{"compound": "Hf1 Zn1", "space_group": "Pm-3m", "method": "DFT-PBEsol", "density [g/cm³]": 11.74, "mean distance to the nearest neighbour [Å]": 2.819, "lattice constant a [Å]": 3.255, "mean distance from the Hf site to its 8 nearest neighbours [Å]": 2.819}
{"compound": "MoTaC2", "space_group": "P-3m1", "method": "DFT-PBEsol", "volume [Å³/atom]": 10.9}
{"compound": "Nb1 Se6 Te2 W3", "space_group": "Pm", "system": "uniaxially strained by +1.6% along [010]", "method": "PBE+D3(BJ)", "lattice constant a [Å]": 5.815, "lattice constant b [Å]": 3.426, "lattice constant c [Å]": 12.94, "density [g/cm³]": 8.848, "mean distance to the nearest neighbour [Å]": 2.573, "shortest distance from Te to its first shell of neighbours [Å]": 2.724}
{"compound": "MgSnO2", "space_group": "P4/nmm", "method": "rev-vdW-DF2", "volume [Å³/atom]": 17.4}
{"compound": "S1 Se1 W1", "space_group": "P-6m2", "method": "PBE+D3(BJ)", "lowest optical phonon at the zone centre (negative if imaginary) [cm⁻¹]": 28.10}
{"compound": "Fe2Co3Ni3", "space_group": "P-4m2", "system": "-3% biaxial strain in the (001) plane", "method": "DFT-PBE", "lattice constant a [Å]": 3.452, "lattice constant c [Å]": 7.242, "density [g/cm³]": 8.938, "mean distance to the nearest neighbour [Å]": 2.441, "shortest distance from Ni to its first shell of neighbours [Å]": 2.441, "longest distance from Ni to its first shell of neighbours [Å]": 2.508}
{"compound": "C5 Nb2 V2 W1", "space_group": "R-3m", "method": "DFT-PBE", "remark": "doubtful: it includes the strain energy of another functional's geometry", "formation energy [eV/atom]": -0.37}
{"compound": "O9 Ru2 Sn1 Sr3", "space_group": "P4/mmm", "system": "+2% biaxial strain parallel to (110)", "method": "DFT-PBE", "magnetic moment [μB/atom]": 0.28}
{"compound": "Mg7ZnO8", "space_group": "Cmmm", "system": "-1.5% uniaxial strain along [100]", "method": "DFT (LDA)", "volume [Å³/atom]": 9.0}
{"compound": "WSe2 (tungsten diselenide)", "system": "nanosheet, cell parameters taken from WS2", "method": "HSE06@PBE", "theoretical smallest direct gap [eV]": 2.735}
{"compound": "Al1 Co1 Ni2", "space_group": "P3m1", "system": "under an applied pressure of 2.5 GPa", "method": "SCAN", "density of states within about 0.2 eV of the Fermi level [states/eV per atom]": 0.632, "mean Fermi velocity [10⁵ m/s]": 3.578, "spin polarisation near the Fermi level [%]": -20.87, "largest spin moment on one atom [μB]": 1.404}
{"compound": "Ge1 Mg2 O6 Sn1", "space_group": "R3", "method": "DFT-PBEsol", "formation energy [eV/atom]": -2.19}
{"compound": "Cd1 Pb1 S2", "space_group": "P-4m2", "method": "HSE06@PBE", "theoretical band gap [eV]": 1.72}
{"compound": "Sb2AlP2As", "space_group": "P3m1", "method": "DFT-PBE", "density [g/cm³]": 3.697, "mean distance to the nearest neighbour [Å]": 2.526, "lattice constant a [Å]": 3.883, "lattice constant c [Å]": 14.02, "mean distance from the Sb site to its 4 nearest neighbours [Å]": 2.971}
{"compound": "Si4 Ta1 Ti3", "space_group": "Pmmm", "system": "uniaxially strained by -0.8% along [100]", "method": "DFT-PBEsol", "theoretical band gap [eV]": 0.00}
{"compound": "Nb1 O8 Ta1 Y2", "space_group": "C2", "system": "-1.5% biaxial strain parallel to (100)", "method": "DFT-PBEsol", "longest distance from O to its first shell of neighbours [Å]": 1.944, "strain normal to the (100) plane [%]": 1.050}
{"compound": "Ge1 Mo1 O6 Pb1", "space_group": "P312", "method": "revPBE", "theoretical band gap [eV]": 0.79}
{"compound": "trigonal Te", "space_group": "P3121", "system": "+1.5% uniaxial strain along [11-20], other dimensions held", "method": "r2SCAN+D3(BJ)", "energy relative to the unstrained cell [meV/atom]": 0.599, "uniaxial stress, positive in tension [GPa]": 0.442}
{"compound": "C1 Si7", "space_group": "R3m", "method": "DFT-PBEsol", "density [g/cm³]": 2.468, "mean distance to the nearest neighbour [Å]": 2.180, "lattice constant a [Å]": 3.656, "lattice constant c [Å]": 36.38, "mean distance from the C site to its 4 nearest neighbours [Å]": 2.112}
{"compound": "SnSi11", "space_group": "C2", "method": "DFT (LDA)", "remark": "doubtful", "electron effective mass [m_e]": 0.34}
{"compound": "Sn2Pt2S7Se", "space_group": "Cm", "method": "HSE06@PBE", "theoretical band gap [eV]": 1.62}
{"compound": "MnFe2O4 (manganese ferrite)", "space_group": "F-43m", "method": "DFT-PBEsol", "density of states within about 0.4 eV of the Fermi level [states/eV per atom]": 0.815, "spin polarisation near the Fermi level [%]": -14.01}
{"compound": "Cs1 K1", "space_group": "Pm-3m", "system": "-1% biaxial strain parallel to (001)", "method": "LAK", "volume [Å³/atom]": 93.8}
{"compound": "Ni1 Si1 Ta1", "space_group": "F-43m", "method": "DFT-r2SCAN", "density of states within about 0.2 eV of the Fermi level [states/eV per atom]": 0.680, "mean Fermi velocity [10⁵ m/s]": 4.023}